First-principles data

Within HSE06, CdHgSTe [Pm] is found to have a volume of 30.4 Å³/atom.
Within HSE06, InBSb2 [R3m, rhombohedral] is found to have a volume of 24.5 Å³/atom.